{"compound": "lithium barium gold selenide LiBaAuSe2", "space_group": "Cmme", "method": "r2SCAN+rVV10", "Au–Se nearest-neighbor distance [Å]": 2.43, "Li–Se nearest-neighbor distance [Å]": 2.68, "Ba–Se nearest-neighbor distance [Å]": 3.32}
{"compound": "Sn3TeSe6", "space_group": "P21/m", "method": "r2SCAN+rVV10", "Te–Se nearest-neighbor distance [Å]": 2.59, "Sn–Se nearest-neighbor distance [Å]": 2.69}
{"compound": "Co2Al intermetallic", "space_group": "Cmmm", "method": "r2SCAN meta-GGA", "distance between nearest cobalt atoms [Å]": 2.41, "Co–Al nearest-neighbor distance [Å]": 2.46}
{"compound": "CaGaSn2 intermetallic", "space_group": "I4/mmm", "method": "r2SCAN meta-GGA", "Ca–Ga nearest-neighbor distance [Å]": 3.16, "distance between nearest tin atoms [Å]": 3.16}
{"compound": "C16H12Br2CuN8", "space_group": "P-1", "method": "r2SCAN+rVV10", "C–H nearest-neighbor distance [Å]": 1.08, "C–N nearest-neighbor distance [Å]": 1.15, "distance between nearest nitrogen atoms [Å]": 1.30, "Cu–N nearest-neighbor distance [Å]": 1.98, "Cu–Br nearest-neighbor distance [Å]": 2.40}
{"compound": "Rb2Pd(NO2)2Cl2", "space_group": "Cmce", "method": "r2SCAN meta-GGA", "N–O nearest-neighbor distance [Å]": 1.24, "Pd–N nearest-neighbor distance [Å]": 2.02, "Pd–Cl nearest-neighbor distance [Å]": 2.34, "Rb–O nearest-neighbor distance [Å]": 3.06}
{"compound": "rubidium thallium manganese bromide RbTl2MnBr6", "space_group": "P1", "method": "r2SCAN+U+rVV10", "Mn–Br nearest-neighbor distance [Å]": 2.46, "Tl–Br nearest-neighbor distance [Å]": 3.16, "Rb–Br nearest-neighbor distance [Å]": 3.21}
{"compound": "thallium promethium cadmium chloride TlPmCdCl6", "space_group": "P-31c", "method": "r2SCAN+rVV10", "Cd–Cl nearest-neighbor distance [Å]": 2.64, "Pm–Cl nearest-neighbor distance [Å]": 2.72, "Tl–Cl nearest-neighbor distance [Å]": 3.16}
{"compound": "C2H15MgNO11S", "space_group": "P-1", "method": "r2SCAN+rVV10", "H–O nearest-neighbor distance [Å]": 0.97, "N–H nearest-neighbor distance [Å]": 1.03, "H–C nearest-neighbor distance [Å]": 1.09, "C–O nearest-neighbor distance [Å]": 1.24, "O–S nearest-neighbor distance [Å]": 1.48, "Mg–O nearest-neighbor distance [Å]": 2.04}
{"compound": "AgCu3Pd4O12", "space_group": "Im-3", "method": "r2SCAN meta-GGA", "Cu–O nearest-neighbor distance [Å]": 1.85, "Pd–O nearest-neighbor distance [Å]": 2.02, "Ag–O nearest-neighbor distance [Å]": 2.71}
{"compound": "C12H11Br2CuN3", "space_group": "P21", "method": "r2SCAN+rVV10", "C–H nearest-neighbor distance [Å]": 1.08, "C–N nearest-neighbor distance [Å]": 1.29, "distance between nearest carbon atoms [Å]": 1.38, "C–Br nearest-neighbor distance [Å]": 1.89, "Cu–N nearest-neighbor distance [Å]": 1.96, "Cu–Br nearest-neighbor distance [Å]": 2.48}
{"compound": "W3Fe3N", "space_group": "Fd-3m", "method": "r2SCAN meta-GGA", "W–N nearest-neighbor distance [Å]": 2.12, "distance between nearest iron atoms [Å]": 2.40}
{"compound": "Pd21Ge8", "space_group": "I41/a", "method": "r2SCAN meta-GGA", "Pd–Ge nearest-neighbor distance [Å]": 2.51}
{"compound": "potassium silver fluoride K3Ag4F12", "space_group": "Im-3", "method": "r2SCAN meta-GGA", "Ag–F nearest-neighbor distance [Å]": 2.13, "K–F nearest-neighbor distance [Å]": 2.89}
{"compound": "CeEu2B2N4", "space_group": "Immm", "method": "r2SCAN meta-GGA", "B–N nearest-neighbor distance [Å]": 1.46, "Eu–N nearest-neighbor distance [Å]": 2.50, "Ce–N nearest-neighbor distance [Å]": 2.61}
{"compound": "Y2CoIn intermetallic", "space_group": "P4/mmm", "method": "r2SCAN meta-GGA", "Y–Co nearest-neighbor distance [Å]": 2.98, "Y–In nearest-neighbor distance [Å]": 3.26}